Within r2SCAN+rVV10, In3 cluster on Pt(111) (adsorbed without reacting with the surface) (remark: this method missed its lab check; the program warned about an electronic state) is found to have an energy of the heaped or upright form relative to the flat-lying form of 1.75 eV.
Within transition-state theory on RPBE//r2SCAN+rVV10, the etch step (*O)SiF3 + HF(g) → *OH + SiF4(g) (HF breaking the last Si-O back bond; once the site has reacted with 2 HF) on low-cristobalite SiO2(101) with 4.9 NH2 per square nanometre (1.63 nm² supercell) (remark: r2SCAN+rVV10 missed its lab check on barriers; the surface is metastable, as it has a lower form) is found to have a common logarithm of the rate in s⁻¹ per empty site for crossing the barrier from the gas at 1 Torr and 250 °C of -6.9, a common logarithm of the rate in s⁻¹ per empty site for crossing the barrier from the gas at 1 Torr and 600 °C of -3.3, a log₁₀ of the surface reaction rate constant k (s⁻¹) from the adsorbed state at 25 °C of -10.5, a log₁₀ of the surface reaction rate constant k (s⁻¹) from the adsorbed state at 250 °C of -0.7 and a log₁₀ of the surface reaction rate constant k (s⁻¹) from the adsorbed state at 600 °C of 4.6.
Within PW6B95-D3(BJ)//ωB97X-D3(BJ), the ligand redistribution VCl4(g) + AlH(CH3)2(g) → VHCl3(g) + Al(CH3)2Cl(g) (remark: not checked against measurements) is found to have an enthalpy of reaction at 298 K of -38.0 kJ/mol.
Within rev-vdW-DF2, CH2 adsorbed on Si-terminated CoSi2(111) precovered with 5.4 N per nm² (1.12 nm² surface supercell) (remark: the surface itself rearranges; the layer rearranges into a lower form than its reference; may include a further rebuilding of the surface; the layer is metastable) is found to have a Bader charge on the adsorbate (net) of -0.88 e, a work-function difference between the surface with and without the adsorbate of -0.09 eV and a highest-frequency harmonic mode of the adsorbate of 3061 cm-1.
Within r2SCAN+rVV10, Mg_1 on Au(100) (remark: this method missed its lab check on metal adatoms) is found to have an energy change on adsorbing an isolated atom on the surface (negative if bound) of -2.766 eV.
Within r2SCAN+rVV10 on rev-vdW-DF2 geometries, an ordered monolayer of the amine C8H19N (R-NH2 → RNH2*, R = octyl) on bare rutile SnO2(110) (2-molecule cell, 3.11 molecules/nm²) (remark: this kind of calculation missed its lab check; sensitive to the slab's thickness; such changes were mostly too negative) is found to have a coating-induced vacuum level shift without band bending of -2.51 eV.
an isolated slab with 8 metal-atom layers built from bulk ferroelectric Pca21 Hf0.5Zr0.5O2 in the (101) orientation (polar axis c, Hf and Zr in alternating planes, +1.5% biaxial strain, 1 × (OH⁻ on the positive face and H⁺ on the negative face) per 38 Å² cell) was studied in r2SCAN+rVV10 (remark: not checked against measurements), where its avg. cation Bader charge, cation layer no. 7 from positive polar face equals 2.67 e and its avg. cation Bader charge, cation layer no. 8 from positive polar face equals 2.60 e.
An O atom (bonded to 1 In and 2 Ga at 1.80 to 2.17 Å) in amorphous oxide with a metal composition of In:Ga:Zn = 3:2:1 (quenched structure 7, no defects) was studied in LAK on r2SCAN geometries (remark: such values missed their lab check; a learned potential made the glass), where its NQCC C_Q for ¹⁷O equals 4.00 MHz.